Simulation summary

Compound	Symmetry	System	Theory	Remark	E_surf [J/m^2]
Fe5Pt4Pd	P2/m	(110) slab, 9.2 Å film	HSE06 hybrid DFT	doubtful: it includes the strain energy of another functional's geometry	1.96
WRu2Zn	P4/mmm	(110) surface, 6.5 Å film	DFT (PBEsol)	-	2.65
LaRhPdSbAs	P4/nmm	(100) surface, 17.9 Å film	SevenNet-0 (machine-learned potential)	-	0.71
VMo	P4/nmm	(101) surface, 10.9 Å film	r2SCAN meta-GGA	-	3.09
Hf4NiSi	P4/mcc	(101) surface, 4.0 Å film	DFT (PBEsol)	-	2.13
Rh4PtAl5	P4/mmm	(110) slab, 8.3 Å film	WC	doubtful: it includes the strain energy of another functional's geometry	2.01
MnFe3PtPd	Pmm2	(110) slab, 8.5 Å film	vdW-DF	doubtful: it includes the strain energy of another functional's geometry	1.74
NbWMn4	P-3m1	(10-10) slab, 4.1 Å film	DFT (PBEsol)	doubtful	3.53
wolframite-type ScTaO4	-	(110) slab, 7.3 Å film	MACE-MPA-0 (machine-learned potential)	-	1.23
Gd3CuO6	P-1	(110) surface, 5.9 Å film	r2SCAN meta-GGA	doubtful: the cells may differ in a second way, such as a distortion that only some of them made, so their differences needn't come from the stated change	0.95
alpha-NaVO3	-	(110) slab, 13.8 Å film	HISS	doubtful: it includes the strain energy of another functional's geometry	0.29
Rh3Ni	Pmmm	(110) slab, 10.8 Å film	DFT-LDA	doubtful: it includes the strain energy of another functional's geometry	2.71
NbCuTe2	P2_1/m	(010) slab, 7.5 Å film	SCAN+rVV10	doubtful: it includes the strain energy of another functional's geometry	0.74
CaSnN2	R-3m	(11-20) surface, 13.2 Å film	HSE06 hybrid DFT	doubtful: it includes the strain energy of another functional's geometry	1.78
LaPd4In2	I4/mmm	(101) slab, 4.4 Å film	r2SCAN meta-GGA	-	1.10
Au3Sn2Sb2	C2/m	(110) surface, 12.1 Å film	DFT (PBEsol)	-	0.65
Zr3N4	R-3m	(11-20) surface, 6.8 Å film	r2SCAN meta-GGA	-	2.06
SrCaCu2As2	P-3m1	(11-20) slab, 4.2 Å film	r2SCAN meta-GGA	-	0.98
La3Co3Sb	P6_3/m	(0001) slab, 4.2 Å film	HSE06 hybrid DFT	doubtful: it includes the strain energy of another functional's geometry	1.10
Pt6Cu5Al	Cmmm	(010) slab, 11.7 Å film	HSE06 hybrid DFT	doubtful: it includes the strain energy of another functional's geometry	1.77
Zr2Ga	P63/mmc	(10-10) surface, 12.5 Å film	r2SCAN+D3(BJ)	-	2.32
HgSbAs	R3m	(11-20) slab, 7.8 Å film	DFT (PBEsol)	-	0.29
BaAu2InBi	I-4m2	(100) surface, 9.4 Å film	DFT (PBEsol)	-	0.65
Sc3Zn2Ga	P-3m1	(11-20) surface, 9.3 Å film	BEEF-vdW	doubtful: it includes the strain energy of another functional's geometry	1.32